We ran DFT (PBE) on trirutile nickel tantalate and found that its E<sub>form</sub> is -2.36 eV/atom. When Li<sub>5</sub>Cu<sub>2</sub>Al in R-3m is calculated with DFT (PBE), the E<sub>form</sub> is -0.10 eV/atom. We ran DFT (PBE) on Gd<sub>3</sub>GaS<sub>6</sub> in Cmc2<sub>1</sub> and found that its E<sub>form</sub> is -1.76 eV/atom. When Ag<sub>2</sub>UTcO<sub>6</sub> in R-3 is calculated with DFT (r2SCAN), the E<sub>form</sub> is -1.85 eV/atom. We ran DFT (r2SCAN) on LiCaBO3 in P-62m and found that its E<sub>form</sub> is -2.83 eV/atom. We ran DFT (r2SCAN) on BaLa<sub>2</sub>ThO<sub>6</sub> in P2<sub>1</sub>/m and found that its E<sub>form</sub> is -3.57 eV/atom. When B2 cobalt monoaluminide is calculated with DFT (r2SCAN), the E<sub>form</sub> is -0.54 eV/atom. Experiment gives CoAl (Pm-3m) a formation enthalpy of -108.4 kJ/mol (B2). When NaUOsO<sub>6</sub> in P2<sub>1</sub> is calculated with DFT (r2SCAN), the E<sub>form</sub> is -2.23 eV/atom. We ran r²SCAN+rVV10 on La<sub>3</sub>Br<sub>2</sub> in P-3m1 and found that its E<sub>form</sub> is -1.13 eV/atom. We ran r²SCANh on Na<sub>2</sub>PdH<sub>2</sub> in I4/mmm and found that its E<sub>form</sub> is -0.35 eV/atom. We ran DFT (PBE) on LiSrSeI in P6<sub>3</sub>mc and found that its E<sub>form</sub> is -1.59 eV/atom. We ran r²SCAN+D4 on P<sub>2</sub>OSF<sub>4</sub> in Cmc2<sub>1</sub> and found that its E<sub>form</sub> is -2.08 eV/atom. When TlCuO in I-4 is calculated with r²SCAN+rVV10, the E<sub>form</sub> is -0.58 eV/atom. We ran DFT (r2SCAN) on Ba2HgSn in Fm-3m and found that its E<sub>form</sub> is -0.75 eV/atom. When CaMoO<sub>3</sub> in Pnma is calculated with r²SCAN+U, the E<sub>form</sub> is -2.64 eV/atom. In experiments on it, the formation enthalpy is -296 kcal/mol (298 K). When AlTaP<sub>2</sub>N<sub>6</sub> in C2/c is calculated with DFT (r2SCAN), the E<sub>form</sub> is -0.89 eV/atom.